Computed values

| Compound | Symmetry | Method | Result | experiment |
|---|---|---|---|---|
| fluorite CdF2 | Fm-3m | HSE06@PBE | theoretical bandgap 5.26 eV | band gap = 8.0 eV (approximate value) |
| rock-salt SnSb | Fm-3m | PBEsol | heat of formation -0.03 eV/atom | - |